Simulation summary

TPSS run on rhombohedral PdPt2Bi2 (space group R-3m) finished: density of states within about 0.2 eV of the Fermi level = 0.417 states/eV per atom
vdW-DF3-opt1 run on tetragonal ZrAgGa2 (space group P4/mmm), P = 4.5 GPa finished: density of states within about 0.2 eV of the Fermi level = 0.350 states/eV per atom, mean Fermi velocity = 6.341 10⁵ m/s
r²SCAN+SOC run on FeSi2 (space group P4/mmm) finished: density of states within about 0.2 eV of the Fermi level = 0.390 states/eV per atom
AM05 run on Sc2MnAuC (space group P4/mmm), at 2 GPa (remark: not the ground state) finished: density of states within about 0.2 eV of the Fermi level = 0.765 states/eV per atom, spin polarisation near the Fermi level = -22.13 %, largest spin moment on one atom = 2.496 μB
HSE06 run on ScW2Al4 (space group I4/mmm) finished: density of states within about 0.2 eV of the Fermi level = 0.356 states/eV per atom
PBEsol run on Nb4GaGeC2 (space group P-6m2) finished: density of states within about 0.2 eV of the Fermi level = 0.399 states/eV per atom, shear modulus (Hill average) = 104.6 GPa, Young's modulus (Hill average) = 266.6 GPa, elastic constant C11 = 309.1 GPa, elastic constant C12 = 122.1 GPa, elastic constant C13 = 160.3 GPa
vdW-DF2 run on tetragonal TiTaCu (space group P4/nmm), constrained to the TiWCu lattice finished: density of states within about 0.2 eV of the Fermi level = 0.962 states/eV per atom
HISS run on trigonal Sn3STe5 (space group P3m1) finished: density of states within about 0.2 eV of the Fermi level = 0.457 states/eV per atom
HSE06 run on rhombohedral TaMoSi3C5 (space group R3m) finished: density of states within about 0.2 eV of the Fermi level = 0.248 states/eV per atom
AM05 run on SnSi3 (space group Cmcm), -1% biaxial strain in the (001) plane finished: density of states within about 0.2 eV of the Fermi level = 0.126 states/eV per atom
r²SCAN+SOC run on trigonal TiTaHfRu3 (space group P3m1) finished: density of states within about 0.2 eV of the Fermi level = 0.565 states/eV per atom
HSE06 run on HfIr3 (space group Pm-3m), +0.75% shear strain between [001] and [110] finished: density of states within about 0.2 eV of the Fermi level = 0.482 states/eV per atom, mean Fermi velocity = 6.156 10⁵ m/s, energy relative to the unstrained cell = 0.634 meV/atom, shear stress = 1.767 GPa